Computed values

Hf4AsN4Br2 [R-3m, rhombohedral] by r2SCAN+rVV10 => E_f -1.77 eV per atom
Nb4CN2 [C2/m, monoclinic] by r2SCAN => E_f -0.92 eV per atom
TiSc2C3 [P-3m1, trigonal] by r2SCAN => E_f -0.50 eV per atom
Mn4CrSiB2 [I4/mcm, tetragonal] by r2SCAN => E_f -0.34 eV per atom
Ca3SnBr3 [Pm-3m] by r2SCAN => E_f -1.62 eV per atom
CaLa5 [P-3m1] by r2SCAN => E_f 0.01 eV per atom
AlLiSi3 [Pnma, orthorhombic] by r2SCAN => E_f -0.04 eV per atom
Fe2CoNi [Pmmm] by r2SCAN => E_f -0.09 eV per atom
Ta2Ni3Si [P63/mmc] by r2SCAN => E_f -0.51 eV per atom
Mg2SiB6 [P6/mmm] by r2SCAN => E_f 0.06 eV per atom
Co2CaGeO6 [C2/m, monoclinic] by r2SCAN => E_f -1.94 eV per atom
Zn2AsI [Pna21, orthorhombic] by r2SCAN => E_f -0.41 eV per atom
Os2RuHf3 [Cmcm, orthorhombic] by r2SCAN => E_f -0.37 eV per atom
BiCdSrCs2As [Pbam, orthorhombic] by r2SCAN+rVV10 => E_f -0.71 eV per atom
V6ReFe3 [R-3m] by r2SCAN => E_f -0.14 eV per atom
epsilon-Cu3Sn [Pmmn] by r2SCAN+rVV10 => E_f 0.01 eV per atom; vs experimental value: formation enthalpy = -32.8 kJ/mol, or -0.085 eV/atom (orthorhombic Cu3Ti type)
Bi4Po2S [R-3m] by optB86b-vdW => E_f -0.16 eV per atom
Gd3RuO7 [Cmc21] by r2SCAN => E_f -2.96 eV per atom
NpLa2O4S [Amm2, orthorhombic] by r2SCAN+U => E_f -3.50 eV per atom
Sn2RbP2 [R-3m, rhombohedral] by r2SCAN => E_f -0.30 eV per atom
Ba3Al2ThO8 [P21] by PBEsol => E_f -3.13 eV per atom
wolframite-type scandium niobate by r2SCAN => E_f -3.36 eV per atom
ScHgPb [F-43m] by r2SCAN => E_f -0.14 eV per atom
Cu6BaO4 [Pbcn, orthorhombic] by r2SCAN+U => E_f -0.99 eV per atom
Ir2VTaSi2 [P-4m2, tetragonal] by r2SCAN => E_f -0.77 eV per atom
Pb2Li2Te3 [R-3m, rhombohedral] by HSE06+D3 => E_f -0.74 eV per atom
Tl6HgZr [P4mm, tetragonal] by r2SCAN => E_f 0.00 eV per atom
Th4Al5ZnLa3CaSi6O10 [R3m, rhombohedral] by r2SCAN => E_f -2.27 eV per atom
Ga2Ni2CoGe [Amm2, orthorhombic] by PBEsol => E_f -0.39 eV per atom
Sn2InSb [I-42d, tetragonal] by r2SCAN+rVV10 => E_f 0.01 eV per atom
ZrTiSi [P-62m] by r2SCAN => E_f -0.84 eV per atom
LaSr2O3 [P-3m1, trigonal] by r2SCAN => E_f -2.96 eV per atom